DFT results

H-capped silicon (100)-(2×1) surface, one H on each atom of the dimers, reaction Si-H* + HfCl4 → Si-HfCl3* + HCl, 1.18 nm² supercell, gas pressure 10 Pa by transition-state theory on ωB97M-V//r2SCAN+rVV10 (remark: r2SCAN+rVV10 missed its lab check on sticking probabilities; with estimated vibrations) -> log10 k_fwd (k_fwd in s⁻¹, adsorbed reactant) at 250 °C -5.6
hydroxylated (-111) face of monoclinic-phase HfO2 bearing 2.3 terminal and 2.3 bridging OH groups per square nanometer, Hf atom (in C6H18HfN3; bonded to 3 N, and to 2 O of the surface) of the adsorbed product of the step O-H* + HfCp(NMe2)3 → O-Hf(NMe2)3* + CpH, 0.76 nm⁻² coverage by PBEsol ΔSCF on r2SCAN+rVV10 geometries (remark: its lab check passed, but had no case like this; its calibration, in a metal, may not carry over; the product may have lower forms; less sure for a transition metal in a compound) -> Hf 4f7/2 binding energy (referenced to the vacuum level of the adsorbate-free surface, calibrated to one measured line) 20.30 eV
polar Pca2₁ ZrO2 containing Al on 6.25% of cation sites together with compensating O-site vacancies on 1.56% of O sites, coherent with the (001) plane of the polar phase at +3% biaxial strain, in its own most stable orientation, one SQS supercell (Zr30Al2O63) by HSE06 on r2SCAN+rVV10 geometries (remark: not checked against measurements) -> computed band gap (counting any defect levels) 5.07 eV
step in which adsorbed MoI2 and adsorbed H react to give adsorbed MoI and adsorbed HI on Mo(111) by rev-vdW-DF2 (remark: this method missed its lab check; a much lower path may exist; no saddle was found on the path) -> energy barrier of the proposed pathway from the isolated adsorbed reactants 3.02 eV